{"formula": "CaCu2Ga", "sg": "R-3m, #166", "xc": "DFT-PBEsol", "B_0 [GPa]": 63}